Within r²SCAN, strontium zirconate (Pnma, No. 62) (+2.25% shear strain between [010] and [100]) is found to have a strain energy per atom of 2.062 meV atom⁻¹ and a shearing stress (τ) of 2.114 GPa. Within PBEsol, Ca₃Al₂As₄ (C2/c, No. 15) (+2.4% biaxial strain in the (010) plane, other dimensions held) is found to have a strain energy per atom of 9.680 meV atom⁻¹ and an average in-plane normal stress (+ tensile, − compressive) of 2.532 GPa. Na₂TaBiO₆ (R3, No. 146) (-1.6% biaxial strain in the (10-10) plane) was studied in PBEsol, where its strain energy per atom equals 4.952 meV atom⁻¹ and its average in-plane normal stress (+ tensile, − compressive) equals -4.057 GPa. Within r²SCAN, BaMgBiF (P4/nmm, No. 129) (+2% biaxial strain in the (001) plane) is found to have a strain energy per atom of 4.314 meV atom⁻¹ and an average in-plane normal stress (+ tensile, − compressive) of 1.252 GPa. Within MS-PBEl, ordered Cd₀.₂₅Zn₀.₇₅Se (P-4m2, No. 115) (-1.5% biaxial strain in the (110) plane) is found to have a strain energy per atom of 4.171 meV atom⁻¹ and an average in-plane normal stress (+ tensile, − compressive) of -1.289 GPa. Within PET-OMat-S (machine-learned potential), cuprite cuprous oxide (+3% uniaxial strain along [110]) is found to have a strain energy per atom of -0.899 meV atom⁻¹ and a uniaxial stress (tension positive) of -0.642 GPa. La₂AsTe (R-3m, No. 166) (-1% biaxial strain in the (11-20) plane) was studied in PET-OMat-S (machine-learned potential), where its strain energy per atom equals 2.149 meV atom⁻¹ and its average in-plane normal stress (+ tensile, − compressive) equals -1.096 GPa. Y2In2Se5S (Cm) (-4.5% uniaxial strain along [001]) was studied in r²SCAN+D3(BJ), where its strain energy per atom equals 10.11 meV atom⁻¹ and its uniaxial stress (tension positive) equals -2.343 GPa. bismuth oxyselenide (I4/mmm, No. 139) (+3% biaxial strain in the (110) plane) was studied in PET-MAD-S 1.6 (machine-learned potential), where its strain energy per atom equals 15.48 meV atom⁻¹ and its average in-plane normal stress (+ tensile, − compressive) equals 4.206 GPa. BaMg₃La₂ (P4/mmm, No. 123) (-4.5% uniaxial strain along [110], other dimensions held) was studied in PET-OMAD-S (machine-learned potential), where its strain energy per atom equals 11.62 meV atom⁻¹ and its uniaxial stress (tension positive) equals -2.613 GPa. Within SevenNet-l3i5 (machine-learned potential), PtIn₂ (Fm-3m, No. 225) (+3% shear strain between [110] and [001]) is found to have a strain energy per atom of 1.140 meV atom⁻¹ and a shearing stress (τ) of 0.534 GPa. Within r²SCAN+rVV10, platinum(II) sulfide (P4₂/m, No. 84) (-3% uniaxial strain along [110]) is found to have a strain energy per atom of 7.626 meV atom⁻¹ and a uniaxial stress (tension positive) of -4.714 GPa. Within PBEsol, Ge₂N₂O (Imm2, No. 44) (+0.8% biaxial strain in the (001) plane) is found to have a strain energy per atom of 1.122 meV atom⁻¹ and an average in-plane normal stress (+ tensile, − compressive) of 1.675 GPa. MgZnTe2 (P-4m2) (-0.75% biaxial strain in the (001) plane) was studied in r²SCAN+D4, where its strain energy per atom equals 0.574 meV atom⁻¹ and its average in-plane normal stress (+ tensile, − compressive) equals -0.403 GPa. Pt₂Te (P6₃/mmc, No. 194) (+3% uniaxial strain along [1-100]) was studied in CHGNet 0.3.0 (machine-learned potential), where its strain energy per atom equals 2.827 meV atom⁻¹ and its uniaxial stress (tension positive) equals 1.432 GPa. Within r²SCAN+rVV10, molybdenum dinitride (P6₃/mmc, No. 194) (+2.4% uniaxial strain along [11-20], other dimensions held) is found to have a strain energy per atom of 8.465 meV atom⁻¹ and a uniaxial stress (tension positive) of 12.21 GPa.